Simulation summary

When Mg1 Mo1 Ti2 (space group P4/mmm) is calculated with r2SCAN+rVV10, the D(E) averaged from about 0.2 eV below to about 0.2 eV above EF is 0.958 states/eV per atom and the mean Fermi speed is 2.693 10⁵ m/s.
When the (100) face of Cu5 Sn1 (space group Cmmm) (t_film = 3.8 Å) is calculated with DFT-PBEsol, the D(E) averaged from about 0.2 eV below to about 0.2 eV above EF is 0.336 states/eV per atom.
When the (101) surface of NbRu3Ge2 (space group P4/mmm) (5.7 Å film) is calculated with mBEEF, the D(E) averaged from about 0.2 eV below to about 0.2 eV above EF is 0.662 states/eV per atom.
We ran DFT-r2SCAN on the (101) surface of Ba2Cu3BiO6 (space group P4/mmm) (3.7 Å film) and found that its D(E) averaged from about 0.2 eV below to about 0.2 eV above EF is 1.203 states/eV per atom.
When the (101) face of Cu1 Y3 Zn2 (space group P4/mmm) (t_film = 13.2 Å) is calculated with SG4, the D(E) averaged from about 0.2 eV below to about 0.2 eV above EF is 0.948 states/eV per atom.
When the (100) face of In1 Mg1 Zr2 (space group I4/mmm) (t_film = 8.7 Å) is calculated with DFT-r2SCAN, the D(E) averaged from about 0.2 eV below to about 0.2 eV above EF is 0.985 states/eV per atom.
We ran DFT-PBEsol on the (100) face of Ag1 Au2 Ba1 Ga1 (space group I4̄m2) (t_film = 8.9 Å) (remark: doubtful) and found that its D(E) averaged from about 0.2 eV below to about 0.2 eV above EF is 0.445 states/eV per atom.
We ran DFT-r2SCAN on the (112̄0) face of Ca1 Zn1 (space group R3̄m) (t_film = 6.5 Å) and found that its D(E) averaged from about 0.2 eV below to about 0.2 eV above EF is 0.826 states/eV per atom.
When the (112̄0) face of Au1 Mn2 N1 (space group R3̄m) (t_film = 5.7 Å) is calculated with DFT-PBEsol, the D(E) averaged from about 0.2 eV below to about 0.2 eV above EF is 0.643 states/eV per atom, the spin polarisation near the Fermi level is -7.76 % and the largest local spin magnetic moment μ_spin is 2.633 Bohr magnetons.
We ran DFT (LDA) on a (112̄0)-oriented film of Ge2 Sn2 Sr1 (≈10-Å-thick layer with the outermost Sn substituted by Pb, indices in the ordered crystal's lattice basis) and found that its D(E) averaged from about 0.2 eV below to about 0.2 eV above EF is 0.545 states/eV per atom.
We ran r2SCAN+rVV10 on the (010) face of Mg1 Ni2 Zr1 (space group Amm2) (t_film = 5.0 Å) and found that its D(E) averaged from about 0.2 eV below to about 0.2 eV above EF is 0.843 states/eV per atom.
When the (110) face of Al2 Co1 Ir1 (space group P4/mmm) (t_film = 4.1 Å) is calculated with DFT-r2SCAN, the D(E) averaged from about 0.2 eV below to about 0.2 eV above EF is 0.565 states/eV per atom, the spin polarisation near the Fermi level is 7.23 % and the largest local spin magnetic moment μ_spin is 1.591 Bohr magnetons.
We ran vdW-DF3-opt1 on the (10-10) surface of PdAu3Cu2In3 (space group P-62m) (6.6 Å film) and found that its D(E) averaged from about 0.2 eV below to about 0.2 eV above EF is 0.422 states/eV per atom.
When the (010) face of B1 Br3 Cl2 Sc4 (space group C2/m) (t_film = 7.2 Å) is calculated with DFT-PBEsol, the D(E) averaged from about 0.2 eV below to about 0.2 eV above EF is 0.601 states/eV per atom.
We ran r2SCAN+D3(BJ) on the (110) surface of Ca4AuSnN2 (space group Amm2) (4.3 Å film) and found that its D(E) averaged from about 0.2 eV below to about 0.2 eV above EF is 0.449 states/eV per atom.
We ran DFT-PBEsol on the (001) face of Mo3 Nb1 V1 (space group Cmcm) (t_film = 8.8 Å) and found that its D(E) averaged from about 0.2 eV below to about 0.2 eV above EF is 0.769 states/eV per atom.
When the (100) face of Ge3 La1 Ni1 (space group I4mm) (t_film = 6.6 Å) is calculated with DFT (LDA), the D(E) averaged from about 0.2 eV below to about 0.2 eV above EF is 0.541 states/eV per atom.
We ran DFT-PBEsol on the (110) surface of LaZnAl (space group C2/m) (15.8 Å film) and found that its D(E) averaged from about 0.2 eV below to about 0.2 eV above EF is 0.653 states/eV per atom.
When Ba1 Rh2 Zn2 (space group I4/mmm) is calculated with DFT-r2SCAN, the D(E) averaged from about 0.2 eV below to about 0.2 eV above EF is 0.372 states/eV per atom.
We ran DFT-PBEsol on the (101̄0) face of N1 Zr3 (space group R3̄c) (t_film = 8.1 Å) and found that its D(E) averaged from about 0.2 eV below to about 0.2 eV above EF is 0.902 states/eV per atom.
When the (110) face of Mg1 Rh1 Zr2 (space group P4mm) (t_film = 6.8 Å) is calculated with v2-sregTM, the D(E) averaged from about 0.2 eV below to about 0.2 eV above EF is 0.952 states/eV per atom.
When Nb5 V1 W4 (space group P4/mmm) is calculated with DFT-PBEsol, the D(E) averaged from about 0.2 eV below to about 0.2 eV above EF is 0.840 states/eV per atom.
When the (110) face of Mn3 Ni5 Pt2 (space group Pmmm) (t_film = 4.2 Å) is calculated with DFT (LDA), the D(E) averaged from about 0.2 eV below to about 0.2 eV above EF is 1.288 states/eV per atom, the spin polarisation near the Fermi level is -33.82 % and the largest local spin magnetic moment μ_spin is 3.871 Bohr magnetons.
We ran rVV10 on the (0001) face of Ni3Sn-type UPt₃ (t_film = 9.9 Å) and found that its D(E) averaged from about 0.2 eV below to about 0.2 eV above EF is 1.315 states/eV per atom, its spin polarisation near the Fermi level is 78.16 % and its largest local spin magnetic moment μ_spin is 1.831 Bohr magnetons.
When Ga2 Pd1 Sc4 Zn1 (space group R3̄m) is calculated with GAM, the D(E) averaged from about 0.2 eV below to about 0.2 eV above EF is 0.639 states/eV per atom.
We ran DFT-PBEsol on BaIrPdO6 (space group P312) and found that its D(E) averaged from about 0.2 eV below to about 0.2 eV above EF is 0.480 states/eV per atom, its spin polarisation near the Fermi level is 2.70 %, its shear modulus (VRH average) is 33.55 GPa, its E_VRH is 89.88 GPa, its second-order elastic constant C11 is 173.2 GPa and its second-order elastic constant C12 is 97.18 GPa.
When the (0001) surface of BaPb3 (space group R-3m) (5.7 Å film) is calculated with HSE12s (remark: doubtful), the D(E) averaged from about 0.2 eV below to about 0.2 eV above EF is 0.472 states/eV per atom.
When the (10-10) surface of Mg6ZnIn2 (space group P-62m) (7.0 Å film) is calculated with DFT-PBEsol, the D(E) averaged from about 0.2 eV below to about 0.2 eV above EF is 0.453 states/eV per atom.
We ran DFT-r2SCAN on In₂Se (indium(I) selenide) (space group P6₃/mmc) and found that its D(E) averaged from about 0.2 eV below to about 0.2 eV above EF is 0.302 states/eV per atom.
When the (101̄0) face of As1 Rh1 Ti1 (space group P6̄2m) (t_film = 11.1 Å) is calculated with DFT-HSE06, the D(E) averaged from about 0.2 eV below to about 0.2 eV above EF is 0.392 states/eV per atom.
When the (110) face of Co2 Hf3 Si4 (space group C2/m) (t_film = 14.2 Å) is calculated with DFT-PBEsol, the D(E) averaged from about 0.2 eV below to about 0.2 eV above EF is 0.639 states/eV per atom.
When the (001) face of Co1 Ir1 (space group I4₁/amd) (t_film = 9.3 Å) is calculated with HISS, the D(E) averaged from about 0.2 eV below to about 0.2 eV above EF is 0.396 states/eV per atom, the spin polarisation near the Fermi level is -20.10 % and the largest local spin magnetic moment μ_spin is 2.256 Bohr magnetons.